Computed values

compound & space group & case & functional & remark & result \\
\hline
HfO$_{2}$ & Pca2$_{1}$, No. 29 & F–C complex (F$_{O}$–C$_{O}$), charge 0, spin 1/2, on the O site with 3 Hf at a mean 2.10 Å and the O site with 4 Hf at a mean 2.18 Å, about C1 symmetry & DD-PBE0 on HSE06 geometries & this charge is never the stable one; the electron may be partly the host's own & total spin-up minus spin-down population of the C atoms 0.68 electrons; total spin-up minus spin-down population of the F atoms 0.00 electrons; total spin-up minus spin-down population of the Hf atoms 0.12 electrons; total spin-up minus spin-down population of the O atoms 0.20 electrons \\
diamond (C) & - & O–Mg complex (O$_{C}$–Mg$_{C}$), charge +1, spin 3/2, about Cs symmetry & HSE06 & the ground state is unsure & total spin-up minus spin-down population of the C atoms 2.77 electrons; total spin-up minus spin-down population of the Mg atoms 0.13 electrons; total spin-up minus spin-down population of the O atoms 0.10 electrons \\
4H-SiC & - & N–Cl complex (N$_{i}$–Cl$_{C}$), 4H polytype, charge -1, spin 1/2, on the hexagonal site of C, about Cs symmetry & HSE06 & - & total spin-up minus spin-down population of the C atoms 0.37 electrons; total spin-up minus spin-down population of the Cl atoms 0.01 electrons; total spin-up minus spin-down population of the N atoms 0.00 electrons; total spin-up minus spin-down population of the Si atoms 0.61 electrons \\
beta-Si$_{3}$N$_{4}$ & P6$_{3}$/m, No. 176 & Si–C complex (Si$_{N}$–C$_{N}$), charge +1, spin 1/2, on the N site with 3 Si at a mean 1.73 Å and the N site with 3 Si at a mean 1.73 Å, about C1 symmetry & PBEsol on HSE06 geometries & this charge is never the stable one & total spin-up minus spin-down population of the C atoms 0.00 electrons; total spin-up minus spin-down population of the N atoms 0.43 electrons; total spin-up minus spin-down population of the Si atoms 0.56 electrons \\